First-principles data

Formula & Case & Functional & Remark & Core-level Mo 3d5/2 binding energy (from the Fermi level, calibrated to one measured line) [eV] & Core-level Mo 3d5/2 binding-energy shift (relative to the substrate's own line) [eV] \\
\hline
O(2×1)/Mo(110) with threefold-hollow adsorption at θ_O = 0.5 & surface Mo atom (bonded to 10 Mo, and to Cl and Hf of the adsorbate; 1.1 Å below the adsorbate-free surface's top heavy atom) beside the adsorbed product of the step HfCl4 → HfCl3* + Cl*, coverage = 0.89/nm2 & RPBE ΔSCF on r²SCAN+rVV10 geometries & its lab check passed, but had no case like this; the product may have lower forms & 227.73 & -0.17 \\